OsOF<sub>3</sub> (P2<sub>1</sub>2<sub>1</sub>2<sub>1</sub>, No. 19) / DFT-r2SCAN / sizes of spin moments (with spin-orbit coupling, Os) 0.73 μB
ScZrPdAu (Pmm2, No. 25) / DFT-r2SCAN / sizes of spin moments (with spin-orbit coupling, Zr) 0.39 μB
PaNp<sub>2</sub>O<sub>6</sub> (Immm, No. 71) / r2SCAN+U / sizes of spin moments (with spin-orbit coupling, Np) 2.90 μB
Li2Sc2NpS6 (C2/m) / DFT-r2SCAN / sizes of spin moments (with spin-orbit coupling, Np) 2.74 μB
Tl<sub>2</sub>MnGeTe<sub>4</sub> (I-42m, No. 121) / r2SCAN+rVV10 / sizes of spin moments (with spin-orbit coupling, Mn) 4.36 μB
NiRu2Pt8 (C2/m) / DFT-r2SCAN / sizes of spin moments (with spin-orbit coupling, Ni) 1.03 μB / sizes of spin moments (with spin-orbit coupling, Ru) 0.65 μB / sizes of spin moments (with spin-orbit coupling, Pt) 0.14 μB / net spin moment (with spin-orbit coupling) 3.36 μB per formula unit
Sr<sub>3</sub>Y<sub>2</sub>BiCu<sub>3</sub>FeO<sub>12</sub> (Amm2, No. 38) / r2SCAN+U / sizes of spin moments (with spin-orbit coupling, Cu) 0.60 μB / sizes of spin moments (with spin-orbit coupling, Fe) 3.71 μB / net spin moment (with spin-orbit coupling) 4.00 μB per formula unit
RaYbF<sub>5</sub> (C2/c, No. 15) / DFT-r2SCAN / sizes of spin moments (with spin-orbit coupling, Yb) 0.89 μB / net spin moment (with spin-orbit coupling) 0.92 μB per formula unit
AcScPuO6 (P-31c) / r2SCAN+U / sizes of spin moments (with spin-orbit coupling, Pu) 1.96 μB / net spin moment (with spin-orbit coupling) 1.92 μB per formula unit
NiVSbO<sub>6</sub> (P-31c, No. 163) / r2SCAN+U / sizes of spin moments (with spin-orbit coupling, Ni) 1.74 μB
LiBaUSe<sub>3</sub> (P2<sub>1</sub>/m, No. 11) / r2SCAN+rVV10 / sizes of spin moments (with spin-orbit coupling, U) 2.48 μB
BaPaMoO<sub>6</sub> (P-31c, No. 163) / DFT-r2SCAN / sizes of spin moments (with spin-orbit coupling, Mo) 0.50 μB / net spin moment (with spin-orbit coupling) 0.99 μB per formula unit
Hf<sub>3</sub>Fe<sub>2</sub>Ag (P4/mmm, No. 123) / DFT-r2SCAN / sizes of spin moments (with spin-orbit coupling, Fe) 1.47 μB
MnHfN<sub>2</sub> (I4<sub>1</sub>/amd, No. 141) / DFT-r2SCAN / sizes of spin moments (with spin-orbit coupling, Mn) 3.86 μB / net spin moment (with spin-orbit coupling) 4.44 μB per formula unit
FrYbMnSe<sub>3</sub> (Cmcm, No. 63) / r2SCAN+rVV10 / sizes of spin moments (with spin-orbit coupling, Yb) 0.47 μB / sizes of spin moments (with spin-orbit coupling, Mn) 4.07 μB / net spin moment (with spin-orbit coupling) 4.10 μB per formula unit
NaBa<sub>4</sub>U<sub>3</sub>O<sub>12</sub> (Im-3m, No. 229) / r2SCAN+U / sizes of spin moments (with spin-orbit coupling, U) 0.79 μB
Na<sub>2</sub>PbNpF<sub>8</sub> (Pmmm, No. 47) / r2SCAN+U / sizes of spin moments (with spin-orbit coupling, Np) 2.50 μB / net spin moment (with spin-orbit coupling) 2.89 μB per formula unit
Ba<sub>3</sub>Cr<sub>2</sub>TaO<sub>9</sub> (Ama2, No. 40) / r2SCAN+U / sizes of spin moments (with spin-orbit coupling, Cr) 2.09 μB
FeRh6Pt (P4/mmm) / DFT-r2SCAN / sizes of spin moments (with spin-orbit coupling, Fe) 3.38 μB
K<sub>2</sub>NiNp<sub>3</sub>O<sub>12</sub> (C2/m, No. 12) / DFT-r2SCAN / sizes of spin moments (with spin-orbit coupling, Ni) 1.58 μB / net spin moment (with spin-orbit coupling) 2.95 μB per formula unit
Pb<sub>2</sub>AcUS<sub>6</sub> (R3, No. 146) / r2SCAN+rVV10 / sizes of spin moments (with spin-orbit coupling, U) 1.09 μB
AgFe<sub>2</sub>I<sub>6</sub>Cl<sub>2</sub> (P-3, No. 147) / r2SCAN+U+rVV10 / sizes of spin moments (with spin-orbit coupling, Fe) 3.66 μB / sizes of spin moments (with spin-orbit coupling, Cl) 0.17 μB / net spin moment (with spin-orbit coupling) 9.03 μB per formula unit
CaOsO3 (Pnma) / DFT-r2SCAN / sizes of spin moments (with spin-orbit coupling, Os) 0.85 μB
TaNbVRh (P4mm, No. 99) / DFT-r2SCAN / sizes of spin moments (with spin-orbit coupling, V) 0.43 μB / net spin moment (with spin-orbit coupling) 0.32 μB per formula unit
RbTlIrCl<sub>6</sub> (P312, No. 149) / r2SCAN+rVV10 / sizes of spin moments (with spin-orbit coupling, Tl) 0.12 μB / sizes of spin moments (with spin-orbit coupling, Ir) 0.17 μB
rhombohedral K₃Sc₃US₈ (R3̄m) / r2SCAN+rVV10 / sizes of spin moments (with spin-orbit coupling, U) 1.73 μB
orthorhombic Rb₂Pt₃US₆ (Fmmm) / DFT-r2SCAN / sizes of spin moments (with spin-orbit coupling, U) 1.76 μB / net spin moment (with spin-orbit coupling) 1.88 μB per formula unit
Sr<sub>2</sub>Pb<sub>2</sub>EuCu<sub>3</sub>O<sub>8</sub> (P4/mmm, No. 123) / r2SCAN+U / sizes of spin moments (with spin-orbit coupling, Eu) 5.99 μB
AmMg3P3 (P63/mmc) / DFT-r2SCAN / sizes of spin moments (with spin-orbit coupling, Am) 5.83 μB
VPdPt<sub>14</sub> (P4/mmm, No. 123) / DFT-r2SCAN / sizes of spin moments (with spin-orbit coupling, V) 1.33 μB / sizes of spin moments (with spin-orbit coupling, Pt) 0.08 μB / net spin moment (with spin-orbit coupling) 0.34 μB per formula unit
Sr<sub>2</sub>RhIr<sub>3</sub>Sb<sub>4</sub> (P-4m2, No. 115) / DFT-r2SCAN / sizes of spin moments (with spin-orbit coupling, Rh) 0.29 μB / net spin moment (with spin-orbit coupling) 0.49 μB per formula unit
NaAmW<sub>2</sub>O<sub>8</sub> (I-4, No. 82) / DFT-r2SCAN / sizes of spin moments (with spin-orbit coupling, Am) 5.34 μB / net spin moment (with spin-orbit coupling) 5.84 μB per formula unit